Calculated properties

Q: What does HSE06 give for Sn₃C₅ in P4̄3m, #215?
A: The formation energy is 1.24 eV per atom.

Q: What does PBEsol give for ordered ZnS₀.₅Te₀.₅ in P3m1, #156 ((112̄0) in-plane biaxial strain of -2.4%)?
A: The energy relative to the unstrained cell is 9.285 meV/atom and the mean in-plane stress, positive in tension is -2.627 GPa.

Task: estimate the SevenNet-0 (machine-learned potential) result for Nb₂AgC in R3̄m, #166.
Answer: elastic constant C44 36.98 GPa, Poisson's ratio (Hill average) 0.352, longitudinal speed of sound in a polycrystal 4.833 km/s, transverse speed of sound in a polycrystal 2.308 km/s and elastic Debye temperature 307.6 K

Task: estimate the PBEsol result for K₂LiF₃ in C2/c, #15.
Answer: electron effective mass 0.60 electron masses

Q: What does mBJ give for Ag2SnSeSTe in Cc?
A: The hole mass (harmonic mean over directions) is 0.348 m_e.

Q: What does SevenNet-0 (machine-learned potential) give for LiSr₂CuO₄ in P4/mmm, #123?
A: The shear modulus (Hill average) is 44.98 GPa, the Young's modulus (Hill average) is 115.1 GPa, the elastic constant C11 is 203.4 GPa, the elastic constant C12 is 52.01 GPa, the elastic constant C13 is 33.42 GPa and the elastic constant C33 is 151.2 GPa.

Q: What does WC give for RbMgAgTe₂ in I4̄m2, #119?
A: The calculated band gap is 1.36 eV.

Task: estimate the LDA result for CrPt in P4/mmm, #123 (remark: not the ground state; doubtful).
Answer: formation energy -0.14 eV per atom

Task: estimate the PBEsol result for BeCdSSe in R3m, #160 (remark: doubtful: two programs disagree under PBEsol).
Answer: lattice thermal conductivity along the c axis at 300 K 5.769 W/(m K)

Q: What does PBEsol give for Cu2CdGeSeTe3 in Cm (-1.5% biaxial strain in the (001) plane)?
A: The volume is 26.2 Å³ per atom.

Q: What does evGW0@r2SCAN give for body-centered tetragonal ZnO (uniaxial [001] strain of +1.6%)?
A: The calculated smallest direct gap is 2.774 eV.
In the lab, unstrained ZnO (P63mc) shows a band gap of 3.2 eV (300 K).

Task: estimate the r2SCAN+D3(BJ) result for chalcopyrite CuBS₂ ((110) in-plane biaxial strain of +3%).
Answer: static dielectric constant 9.4